Computed values

r2SCAN+rVV10 on r2SCAN geometries run on additional nickel atom in the amorphous Ta2O5 matrix, total charge +2, sample mean over the set of cells (remark: not checked against measurements; a learned potential made the glass) finished: barrier to migrate 10 Å from its lowest site = 1.51 eV
DFT (r2SCAN) run on additional iridium atom in the amorphous Zr2Al2O7 matrix, total charge 0, sample mean over the set of cells (remark: not checked against measurements; a learned potential made the glass) finished: barrier to migrate 10 Å from its lowest site = 2.36 eV
PBEsol on r2SCAN geometries run on additional ruthenium atom in the amorphous SnO2 matrix, total charge +4, sample mean over the set of cells (remark: not checked against measurements; a learned potential made the glass; charge or spin leaves the guest in some cells; an electronic state is unsure; a saddle is unconfirmed; a lower path may be missing) finished: barrier to migrate 10 Å from its lowest site = 7.77 eV
PBEsol on r2SCAN geometries run on an extra Ni atom in amorphous SiO2 of low density, charge 0, mean over cells (remark: not checked against measurements; the glass is a bond-switching model) finished: barrier to migrate 10 Å from its lowest site = 1.24 eV
DD-PBE0 on r2SCAN geometries run on extra Rh atom in amorphous SiOₓ with x = 1.75, total charge 0, sample mean over the set of cells (remark: not checked against measurements; the glass is a bond-switching model) finished: barrier to migrate 10 Å from its lowest site = 1.62 eV
HSE06 on r2SCAN geometries run on additional zinc atom in the amorphous ZrSiO4 matrix, total charge +2, sample mean over the set of cells (remark: not checked against measurements; a learned potential made the glass) finished: barrier to migrate 10 Å from its lowest site = 1.81 eV
DD-PBE0 on r2SCAN geometries run on an extra Sc atom in hydrogenated amorphous silicon carbide (SiC:H) with 42% H, charge +1, mean over cells (remark: not checked against measurements; the glass is a bond-switching model; a lower path may be missing) finished: barrier to migrate 10 Å from its lowest site = 3.11 eV
r2SCAN+rVV10 on r2SCAN geometries run on an extra W atom in hydrogenated amorphous silicon carbonitride (SiCN:H) with 39% H, charge 0, mean over cells (remark: not checked against measurements; the glass is a bond-switching model; charge or spin leaves the guest in some cells; an electronic state is unsure; a saddle is unconfirmed; a lower path may be missing) finished: barrier to migrate 10 Å from its lowest site = 6.64 eV
r2SCAN+rVV10 on r2SCAN geometries run on Sn atom dissolved interstitially in amorphous SiBCN with 8% H content, total charge 0, sample mean over the set of cells (remark: not checked against measurements; the glass is a bond-switching model; the guest binds to a flaw of the glass in some cells; the glass settles at the lowest site, which raises the barrier; a lower path may be missing) finished: barrier to migrate 10 Å from its lowest site = 1.85 eV
HSE06 on r2SCAN geometries run on additional calcium atom in the amorphous La2O3 matrix, total charge +2, sample mean over the set of cells (remark: not checked against measurements; a learned potential made the glass; a lower path may be missing) finished: barrier to migrate 10 Å from its lowest site = 4.44 eV
DD-PBE0 on r2SCAN geometries run on additional aluminum atom in the amorphous GeSe matrix, total charge +1, sample mean over the set of cells (remark: not checked against measurements; a learned potential made the glass; a lower path may be missing) finished: barrier to migrate 10 Å from its lowest site = 1.71 eV
DFT (r2SCAN) run on Rh atom dissolved interstitially in amorphous SiBCN with 8% H content, total charge +1, sample mean over the set of cells (remark: not checked against measurements; the glass is a bond-switching model; the guest binds to a flaw of the glass in some cells; charge or spin leaves the guest in some cells; an electronic state is unsure; a saddle is unconfirmed) finished: barrier to migrate 10 Å from its lowest site = 3.26 eV